Relaxed structures from a DFT study of the gas-phase ligand exchange WH3Cl2 + AlH3 → WH4Cl + AlH2Cl

They can include metastable forms and fragments. Learned potentials proposed many of the starting structures.

A free molecule (1 Cl, 4 H and 1 W atoms, doublet), relaxed in ωB97X-D3(BJ):
6
pbc="F F F"
W 0.117 -0.011 -0.145
Cl 2.342 -0.147 -0.244
H -0.571 0.944 1.052
H -0.674 -0.811 1.1
H -0.527 1.357 -0.917
H -0.687 -1.332 -0.845

The products' complex (1 Al, 2 Cl, 6 H and 1 W atoms, doublet), relaxed in ωB97X-D3(BJ):
10
pbc="F F F"
W -0.745 0.642 0.609
Cl -1.854 2.511 1.232
Cl 3.075 -0.497 -0.49
H -1.687 -0.741 0.558
H -1.003 -0.147 -0.872
H -0.329 -0.136 2.041
Al 1.017 -0.586 -0.944
H 0.277 -0.851 0.601
H 0.592 1.095 -0.437
H 0.656 -1.29 -2.299

An intermediate (1 Al, 2 Cl, 6 H and 1 W atoms, doublet), relaxed in ωB97X-D3(BJ):
10
pbc="F F F"
W -0.816 -0.043 -0.066
Cl -2.475 1.309 0.604
Cl 1.389 -1.308 -0.897
H -1.067 -1.497 0.767
H -0.807 0.039 -1.762
H -1.762 -1.261 -0.754
Al 1.66 0.475 0.31
H 0.389 -0.125 1.344
H 0.46 1.424 -0.403
H 3.03 0.986 0.857

The reactants' complex (1 Al, 2 Cl, 6 H and 1 W atoms, doublet), relaxed in ωB97X-D3(BJ):
10
pbc="F F F"
W -0.082 0.824 0.726
Cl -1.71 1.118 2.271
Cl 1.014 2.717 0.137
H 0.975 0.008 1.727
H -1.213 0.101 -0.381
H -0.002 -0.876 0.843
Al -0.001 -0.989 -1.23
H -0.332 -0.498 -2.698
H 0.244 -2.515 -0.917
H 1.108 0.111 -0.477
